C₁₈H₁₅ClN₂O₂ (No. 2) by r²SCAN+rVV10 shifted to the HSE06 gap -> index of refraction at 589 nm along a principal axis tilted 48° from b 1.66, index of refraction at 589 nm along a principal axis tilted 43° from b 1.88, n(589 nm) at 52° from c 1.98
Sr₂Ag₂Ga (No. 12) by r²SCAN -> per-atom electron population of the occupied Ag(4d) states 9.9, mean energy of the filled silver 4d states measured from the Fermi level -5.05 eV, per-atom electron population of the occupied Ga(4s) states 1.6, mean energy of the filled gallium 4s states measured from the Fermi level -6.04 eV, per-atom electron population of the occupied Ga(4p) states 2.9, mean energy of the filled gallium 4p states measured from the Fermi level -1.88 eV